Simulation summary

crystal & symmetry & case & functional & remark & result \\
\hline
Al₂GeSe & No. 122 & - & r2SCAN+D3(BJ) & - & harmonic mean of the directional hole effective masses 0.528 mₑ \\
BiP & No. 62 & at 0.5 GPa & MACE-MPA-0 (machine-learned potential) & - & average volume per atom 26.7 Å3/atom \\
Co₂TaSi₂ & No. 139 & - & r2SCAN+rVV10 & doubtful: it includes the strain energy of another functional's geometry & formation energy -0.45 eV atom⁻¹ \\
Cu₂SnSiP₄ & No. 82 & - & PET-OMat-S (machine-learned potential) & - & bulk modulus 80 GPa \\
Mg₅Zn & No. 38 & - & PBEsol & - & mean density of states in a window of roughly ±0.2 eV centred on EF 0.353 states/eV per atom \\
ZnGaAlS4 & I-4 & - & PBEsol & - & static dielectric constant ε0 8.6 \\
C₁₈H₁₄O₂S₂ & No. 2 & at 1 GPa & HSE06+D3(BJ) & - & computed minimum direct band gap 1.584 eV; harmonic mean of the directional hole effective masses 1.459 mₑ \\
Hf₄CO & No. 25 & - & PBEsol & - & mean density of states in a window of roughly ±0.4 eV centred on EF 0.446 states/eV per atom; E − E(I41md ordering) 9.779 meV/atom \\
Pb₂CdS₂Se & No. 44 & - & r²SCAN & - & computed energy gap 0.79 eV \\
LaPdZn₂Si & No. 44 & - & PBEsol & - & computed energy gap 0.00 eV \\
Ti₃Ru & No. 223 & - & RPA@r2SCAN & - & formation energy -0.21 eV atom⁻¹ \\
MnAg₃ & No. 221 & - & revTPSS & not the ground state & mean density of states in a window of roughly ±0.2 eV centred on EF 0.510 states/eV per atom; average vF 6.537 10⁵ m/s; spin polarisation of the electronic states near the Fermi level -42.68 %; maximum local spin moment 4.087 μB \\